DFT results

According to PBE+D3(BJ), a free-standing 2D crystal of CuO2Sn (space group P4mm) (2 layers thick) has a cleavage energy of 0.4 J/m2.
According to r2SCAN meta-GGA, PtRu3 (space group Imm2) has a volume of 14 Å³/atom.
At the MACE-MPA-0 (machine-learned potential) level, a neutral O vacancy (next to 6 Sr) in BaSr2O3 (space group P-3m1) (24-atom cell, from the pure elements) shows a formation energy of 6.0 eV.
At the PBE+D3 level, a free-standing 2D crystal of hexagonal GaTe (space group P6_3/mmc) (3 layers thick) shows an ionization potential of 4.7 eV. Experimentally, GaTe (C2/m) has an ionisation energy of 4.95 eV.
At the PBEsol+D3(BJ) level, the (100) surface of InGa2N3 (space group Cmc21) (9.9 Å film) shows an ionization potential of 6.1 eV.
At the DFT-LDA level, neutral Ti on the Ni site in NiTi2 (space group Fm-3m) (24-atom host supercell) shows a density of states within about 0.4 eV of the Fermi level of 1.622 states/eV per atom.
According to CHGNet 0.3.0 (machine-learned potential), the (11-20) surface of L11 NiCu (space group R-3m) (6.2 Å film) has a surface energy of 1.6 J/m2.
At the DFT (PBEsol) level, a (001)-oriented surface of rutile (O2Ti) (4.4 Å thick) shows a calculated smallest direct gap of 1.479 eV. As measured, bulk O2Ti (rutile, P42/mnm) has a smallest direct gap of 3.2 eV.
At the MEAM (force field) level, the (100) surface of Co3Cu (space group I4/mmm) (3.5 Å film) shows a surface energy of 1.8 J/m2.
At the revPBE level, a (110)-oriented surface of MoW6 (space group C2/m) (4.3 Å thick) shows a work function of 4.1 eV.
According to DFT (PBEsol), neutral S on the Ge site (next to 1 S and 2 Se) in a sheet of ordered GeS0.5Se0.5 (32-atom host supercell) has a height between the outermost atoms of 2.686 Å, a mean outward shift of the defect site's first shell of neighbours of -0.015 Å and a largest shift of a host atom of 0.499 Å.
According to r2SCAN meta-GGA, a (110) slab of NbO (approximately 8 Å thick, with Ru on the outermost Nb sites) has a work function of 4.9 eV.
At the DFT (PBEsol) level, a (010)-oriented surface of ordered Sc0.25Al0.75N (space group Cm) (8.0 Å thick) shows an electron affinity of 2.5 eV.
At the DFT (PBEsol) level, a neutral missing N atom (site 2 of 8) in ordered Si2.5Ge0.5N4 (space group Pm) (supercell size: 28 atoms, reference: pure elements) (remark: doubtful) shows a formation energy of 5.3 eV.
At the DFT (PBEsol) level, a neutral In-on-Sb antisite in Ni2CuInSb (space group P3m1) (30-atom cell) shows a density of states within about 0.4 eV of the Fermi level of 0.425 states/eV per atom.
At the DFT (PBE) level, a (100)-oriented surface of ThCr2Si2-type Co2ScSi2 (3.7 Å thick) shows a density of states within about 0.2 eV of the Fermi level of 0.910 states/eV per atom.
At the MS2 level, a (010) film of SiCO4 (about 8 Å thick (on the ordered crystal's own axes), with Te for the outermost O) shows an ionization potential of 5.5 eV.
According to DFT (PBE), Si2AsP3O14 (space group P1) (remark: doubtful: it includes the strain energy of another functional's geometry) has a formation energy of -1.9 eV/atom.
At the PW91 level, a neutral N interstitial in Ge3N4 (space group P31c) (28-atom cell) shows a net spin moment of the cell of 1 μB and a largest spin moment on one atom of 0.473 μB.
At the rVV10 level, Ge3Pb3Se6Sn2Te2 (space group Cm) shows a calculated band gap of 0.7 eV.
At the LAK level, CSi3 (space group P3m1) shows a density of states within about 0.4 eV of the Fermi level of 0.155 states/eV per atom.
According to r2SCAN meta-GGA, TiTa2NbC4 (space group R3m) has a density of states within about 0.4 eV of the Fermi level of 0.309 states/eV per atom.
At the DFT (PBEsol) level, a (11-20)-oriented surface of Al2O3 (space group R3m) (9.1 Å thick) shows a calculated band gap of 3.3 eV. In the lab, bulk Al2O3 (hR10, R-3c) shows a band gap of 8.7 eV (ceramic, >99% purity).
At the revPBE level, ordered Be2Zn3Se1.5S0.5Te3 (space group Pm) (remark: doubtful: it includes the strain energy of another functional's geometry) shows a formation energy of -0.5 eV/atom.